1. α-cristobalite SiO2(101) surface with 4.9 single silanol groups per nm², band of the Si-O stretch of OH bonded to Si (mixed with the bend of OH bonded to Si; motion of the slab's own bonds; the lower in wavenumber of 2 such; 2 modes per cell) at the reacting site before the step O-SiMe3* + ZrCp(NMe2)3 → O-Zr(C5H5)(NMe2)2* + SiMe3(NMe2) (earlier: SiMe3(NMe2) binds at O-H and loses NMe2 as HNMe2), lateral cell size 1.6 nm²: rev-vdW-DF2 (remark: such values missed their lab check in r2SCAN+rVV10) harmonic wavenumber (intensity-weighted mean) 876 cm-1